Calculated properties

DFT-PBEsol predicts that a (10-10) film of CoPt (about 9 Å thick, with Al for the outermost Pt) has a mean distance to the nearest neighbour of 2.447 Å, a height between the outermost atoms of 7.364 Å and a distance from a replaced site to the nearest atom of the rest of the film of 2.545 Å.
DFT-PBEsol gives a (110) film of Ba3Pd2Ge4 (about 8 Å thick (on the ordered crystal's own axes), with Ni for the outermost Pd) a mean distance to the nearest neighbour of 2.614 Å, a height between the outermost atoms of 6.564 Å and a distance from a replaced site to the nearest atom of the rest of the film of 2.287 Å.